Calculated properties

WC gives the (010) surface of MgTiAu4 (Cmmm) (17.2 Å film) a N(E) within ~0.2 eV of EF of 0.576 states/eV per atom. r2SCAN gives a Sb atom occupying a P lattice site (site 1 of 7) in ordered Ga0.875Al0.125P0.875As0.125 (#8) (on 1 of 14 sublattice sites) a ΔE_sub of 1.18 eV. PBEsol predicts that CsYMnBr6 (P312) has a G_VRH of 4.99 GPa, a Young's modulus (Voigt–Reuss–Hill average) of 13.33 GPa, an elastic stiffness c11 of 24.92 GPa, an elastic stiffness c12 of 11.64 GPa, an elastic stiffness c13 of 10.04 GPa and an elastic stiffness c33 of 14.21 GPa. LDA gives a (10-10)-oriented Sc3Ga4Ge2 surface (#189) (5.9 Å thick) a N(E) within ~0.2 eV of EF of 0.513 states/eV per atom. PBEsol predicts that a (100)-oriented Sc2Co2Si surface (#15) (12.7 Å thick) has a surface energy σ of 2.00 J m-2. HISS predicts that a (110)-oriented La5Ag4Cu surface (#123) (10.4 Å thick) has a theoretical band gap Eg of 0.00 eV. rev-vdW-DF2 predicts that a Ge atom occupying an Al lattice site in Ca2Al2Se5 (#164) (on 1 of 8 sublattice sites) (remark: doubtful: the moment doesn't fit the electron count, so bands are partly filled on this k-mesh) has a net spin magnetization integrated over the cell of 0.556 μB and a maximum atom-resolved spin moment of 0.098 μB. SevenNet-0 (machine-learned potential) gives PtBi2Se (#166) (remark: doubtful: it relaxed to a cell whose proportions differ from the given one's by over 8%) a bulk elastic modulus of 59 GPa. r2SCAN+D3(BJ) predicts that a neutral missing W atom (next to 2 S and 4 Se) in TaW3S5Se3 (#6) (24 atoms per supercell) (remark: doubtful: the average over energy may be far from the value at the Fermi level itself, and can even change the other way) has a N(E) within ~0.4 eV of EF of 0.115 states/eV per atom. HISS gives Bi2Te3 (R3m) a theoretical band gap Eg of 0.85 eV. In experiments on Bi2Te3 (Sb2Te3 type), the band gap is 0.13 eV (single crystal, 290 K, indirect, nearly intrinsic crystal, optical transmission). HSE06 predicts that a (001)-oriented Ta5Nb6Pd surface (#71) (20.6 Å thick) has a WF of 4.64 eV. mBJ predicts that Ca6Si2SO (C2/m) has an effective mass of electrons of 0.34 m_e. PBEsol+DMFT gives MnZnTi2O6 (R3) a long-time d-shell moment in the paramagnet (maximum over sites) of 4.777 μB and a max. d-shell μ_inst of 4.801 μB. Hartree-Fock gives Cu7IrAl8O16 (P2/m) (far pair) (remark: doubtful: the cells may be in different spin or electronic states, so their differences needn't come from the stated change) a maximum atom-resolved spin moment of 1.109 μB. r2SCAN predicts that CaAg2Ga (Pnma) has an a-axis lattice constant of 7.804 Å, a length of lattice vector b of 7.385 Å, a c of 5.763 Å, a calculated density of 6.511 g/cm^3, a mean nearest-neighbour (NN) spacing of 2.751 Å and a min. internuclear distance of 2.632 Å. vdW-DF-cx gives a (100)-oriented Cr3Rh7 surface (#12) (13.2 Å thick) (remark: not the ground state) a WF of 4.23 eV.